Computed values

compound  system  functional  remark  result
a-InGaZnO4 (cooling rate 3 K/ps)  In atom (bonded to 5 O; 2.33 Å from the defect) at an O vacancy holding two H (charge +2; as one H on metal and a hydroxyl; the missing O was bonded to 3 Ga; nearest metals Ga at 1.6 Å, Ga at 2.1 Å, Ga at 2.7 Å, Ga at 2.9 Å and In at 3.4 Å)  LAK on r2SCAN geometries  such values missed their lab check, which had only other elements; a learned potential made the glass; includes a lasting rearrangement of the glass  ¹¹⁵In quadrupolar coupling constant C_Q 257 MHz
amorphous 4:2:3 indium-gallium-zinc oxide  In atom (bonded to 5 O; to 4 O without the defect; 2.92 Å from the defect) at interstitial H (charge -1; as a hydroxyl; nearest metals Zn at 2.5 Å, Zn at 2.5 Å, In at 2.6 Å, In at 2.9 Å and In at 3.0 Å)  DFT-r2SCAN  such values missed their lab check, which had only other elements; a learned potential made the glass; it may ionize in a larger cell; metals trap two of the electrons, and in HSE06 such forms are almost never as stable as charge +1  ¹¹⁵In quadrupolar coupling constant C_Q 95 MHz; ηQ 0.32
amorphous In2O3  In atom (bonded to 5 O at 2.12 to 2.23 Å), non-defective cell, melt-quench realization 2  LAK on r2SCAN geometries  such values missed their lab check, which had only other elements; a learned potential made the glass; the sign means little, as η is near 1  ¹¹⁵In quadrupolar coupling constant C_Q 140 MHz
amorphous 1:1:2 indium-gallium-zinc oxide  In atom (with a share of the trapped electrons; neighbours O at 2.13, 2.15, 2.19 and 2.31 Å; nearest metal Zn at 2.72 Å; 4.12 Å from the defect) at interstitial H (charge -1; as a hydroxyl; nearest metals Zn at 2.5 Å, In at 2.6 Å, Zn at 2.6 Å, Zn at 2.9 Å and Zn at 3.0 Å)  LAK on r2SCAN geometries  such values missed their lab check, which had only other elements; a learned potential made the glass; it may ionize in a larger cell; metals trap two of the electrons, and in HSE06 such forms are almost never as stable as charge +1; includes a lasting rearrangement of the glass  ¹¹⁵In quadrupolar coupling constant C_Q -307 MHz; ηQ 0.31
amorphous 2:3:1 indium-gallium-zinc oxide  In atom (bonded to 5 O at 2.04 to 2.33 Å), non-defective cell, melt-quench realization 2  DFT-r2SCAN  such values missed their lab check, which had only other elements; a learned potential made the glass  ¹¹⁵In quadrupolar coupling constant C_Q -216 MHz; ηQ 0.24
a-In-Ga-O (cation ratio In:Ga = 1:1)  In atom (bonded to 6 O; 2.69 Å from the defect) at interstitial H (charge -1; as a hydroxyl; nearest metals In at 2.7 Å, In at 2.7 Å, Ga at 2.9 Å, In at 3.0 Å and In at 3.0 Å)  HSE06 on r2SCAN geometries  such values missed their lab check, which had only other elements; a learned potential made the glass; metals trap two of the electrons, and in HSE06 such forms are almost never as stable as charge +1  ¹¹⁵In quadrupolar coupling constant C_Q -142 MHz
amorphous 2:1:1 indium-gallium-zinc oxide  In atom (bonded to 6 O; 3.75 Å from the defect) at interstitial H (charge -1; as a hydroxyl; nearest metals Ga at 2.4 Å, In at 2.7 Å, In at 2.9 Å, Zn at 2.9 Å and In at 3.1 Å)  HSE06 on r2SCAN geometries  such values missed their lab check, which had only other elements; a learned potential made the glass; the structure isn't a minimum in HSE06; it may ionize in a larger cell; metals trap two of the electrons, and in HSE06 such forms are almost never as stable as charge +1; includes a lasting rearrangement of the glass; the sign means little, as η is near 1  ¹¹⁵In quadrupolar coupling constant C_Q 134 MHz
amorphous In-Zn oxide (In:Zn = 5:1)  In atom (bonded to 5 O; 2.93 Å from the defect) at interstitial H (charge -1; as H on metal; nearest metals In at 1.9 Å, In at 2.0 Å, In at 2.7 Å, In at 2.9 Å and In at 3.4 Å)  HSE06 on r2SCAN geometries  such values missed their lab check, which had only other elements; a learned potential made the glass; usually not the lowest form at this charge; includes a lasting rearrangement of the glass  ¹¹⁵In quadrupolar coupling constant C_Q 215 MHz